Compound	Symmetry	Theory	Bulk modulus [GPa]
CaFeP2O7	P-1	r2SCAN+U	82
Sr6Sn2N	Fm-3m	DFT (r2SCAN)	31